DFT results

r2SCAN gives Al8GaAg4 (Pm) a G of 24.1 GPa and a universal anisotropy factor A_U of 0.93.